Computed values

[harmonic transition-state theory on rev-vdW-DF2] loss of one H atom from adsorbed AlHF2 to the Pt(111) surface, leaving AlF2* and H* (remark: this method missed its lab check on barriers; the saddle is mainly another motion than the bond's breaking): log10(kf/s⁻¹) at 200 °C = 12.6, log10(kf/s⁻¹) at 300 °C = 12.6, log10(kf/s⁻¹) at 400 °C = 12.7, log10 of the reverse reaction rate per site in s⁻¹ at unit coverages and 300 °C = -1.9, common logarithm of the reaction probability per molecule striking the surface from the gas at 300 °C = 0.0
[one-shot HSE06 on r2SCAN+rVV10 orbitals and geometries] vacuum-separated ZrO2 (001) slab containing 6 cation planes and constructed from the non-centrosymmetric orthorhombic structure (space group Pca2_1), polar axis ∥ c, per 1×2 cell of 53 Å²: 2 OH⁻ on the positive face, 2 H⁺ on the negative face, 1 Ba-for-Zr substitutions, 1 O vacancy, with Ba in the surface cation layer at the negative end of the polarization (remark: the same calculation in r2SCAN+rVV10 missed its lab check; includes a lasting rearrangement of the host): Ba segregation energy relative to the film center, negative if favourable = -2.363 eV per Ba
[r2SCAN with HSE06 band edges] ZrSiO4 (space group #141), substitutional C impurity at the O site, using elemental reference phases for the atomic chemical potentials (remark: not checked against measurements): formation energy ΔEf with the Fermi level at the center of the bandgap = 8.89 eV, favored charge state for the Fermi level at the gap center = 0.00 e
[DFT-PBEsol] Mn substituting for Si at the coincidence interface of tetragonal MoSi2(110) with Ta-terminated WC-type TaN(0001), one solute atom per 0.71 nm², matched at 4:9 surface cells, rotated by 0.1°, TaN strained by 2.8% and 2.5% (remark: not checked against measurements; an idealized interface, with no sites tried inside the TaN): lowest segregation energy, referenced to a substitutional site in bulk MoSi2 (negative values favour segregation) = -1.38 eV